First-principles data

According to GGA-PBEsol, hexagonal intermetallic MgCu3Zn2 (No. 194) has a bulk elastic modulus of 102 GPa.
At the MACE-MPA-0 (machine-learned potential) level, tetragonal intermetallic Nb5MoSn2 (No. 115) shows a bulk elastic modulus of 155 GPa.
At the PET-OMat-S (machine-learned potential) level, orthorhombic Al2Ga3Sb3Se3 (No. 25) shows a bulk elastic modulus of 31 GPa.
At the EAM (force field) level, monoclinic intermetallic TiCuAu8 (No. 12) shows a bulk elastic modulus of 155 GPa.
According to MACE-MPA-0 (machine-learned potential), Hf4MnRh3 (P4/mmm) has a bulk elastic modulus of 161 GPa.
At the PET-OMat-S (machine-learned potential) level, orthorhombic ordered NbNiGe0.5Si0.5 (No. 26) shows a bulk elastic modulus of 194 GPa.
According to GGA-PBEsol, orthorhombic ordered TiMo0.5W0.5Ge2Si2 (No. 21) has a bulk elastic modulus of 166 GPa.
At the GGA-PBEsol level, rhombohedral tantalum niobium selenide (TaNb2Se3) (No. 155) shows a bulk elastic modulus of 171 GPa.
According to PET-OMAD-S (machine-learned potential), hexagonal intermetallic Y3Au5 (No. 189) has a bulk elastic modulus of 102 GPa.
At the r²SCAN level, rhombohedral AlO6Sb2Sc (No. 160) shows a bulk elastic modulus of 101 GPa.
At the SevenNet-0 (machine-learned potential) level, V5MnRu4 (P4/mmm) shows a bulk elastic modulus of 230 GPa.
At the HSE level, orthorhombic FH2K3 (No. 71) shows a bulk elastic modulus of 19 GPa.
According to Stillinger-Weber (force field), monoclinic ordered Zn0.2Cd0.8Se0.4S0.6 (No. 5) has a bulk elastic modulus of 62 GPa.
According to GGA-PBEsol, orthorhombic tantalum tungsten oxide (TaWO4) (No. 31) has a bulk elastic modulus of 290 GPa.
At the GGA-PBEsol level, tetragonal intermetallic BaNiGa3 (No. 107) shows a bulk elastic modulus of 67 GPa.
At the PET-OMAD-S (machine-learned potential) level, Al5AsTe3Se (Imm2) shows a bulk elastic modulus of 58 GPa.
When AlSb (zincblende, F-43m) is measured, the bulk modulus is 58 GPa. At the GGA-PBEsol level, hexagonal aluminum antimonide (AlSb) (No. 194) shows a bulk elastic modulus of 67 GPa.
At the PET-OMAD-S (machine-learned potential) level, monoclinic AlAs4In5Sb2 (No. 6) shows a bulk elastic modulus of 50 GPa.
According to PET-OMat-S (machine-learned potential), orthorhombic BaCaNSbSr (No. 47) has a bulk elastic modulus of 45 GPa.
According to GGA-PBEsol, rhombohedral sodium lithium gold carbide (Na2LiAu3C6) (No. 155) has a bulk elastic modulus of 39 GPa.
According to r²SCAN, orthorhombic AlCs2F2H3 (No. 38) has a bulk elastic modulus of 23 GPa.
According to MACE-MPA-0 (machine-learned potential), tetragonal intermetallic NbW3Rh4Ni8 (No. 139) has a bulk elastic modulus of 254 GPa.
According to GGA-PBEsol, CsRbF4 (Cmmm) has a bulk elastic modulus of 22 GPa.
According to DFT-LDA, rhombohedral Pb7S6Te (No. 166) has a bulk elastic modulus of 62 GPa.
At the PET-OMAD-S (machine-learned potential) level, monoclinic AsBi3Te3 (No. 11) shows a bulk elastic modulus of 30 GPa.
At the SevenNet-0 (machine-learned potential) level, cubic intermetallic ScRhCoIn (No. 216) shows a bulk elastic modulus of 129 GPa.
According to GGA-PBEsol, tetragonal cesium copper gold iodide (Cs2CuAuI6) (No. 139) has a bulk elastic modulus of 14 GPa.
According to PET-MAD-S 1.6 (machine-learned potential), trigonal intermetallic Ca6Cu2Au (No. 162) has a bulk elastic modulus of 31 GPa.
At the SevenNet-0 (machine-learned potential) level, triclinic ordered ZnSnAs0.25P1.25Sb0.5 (No. 1) shows a bulk elastic modulus of 55 GPa.
According to GGA-PBEsol, PdGaO2 (R-3m) has a bulk elastic modulus of 187 GPa.
At the PET-OMAD-S (machine-learned potential) level, tetragonal intermetallic Sc9ZrIn2 (No. 123) shows a bulk elastic modulus of 55 GPa.
According to PET-MAD-S 1.6+D3(BJ) (machine-learned potential), NaLiMgTe2 (Cm) has a bulk elastic modulus of 26 GPa.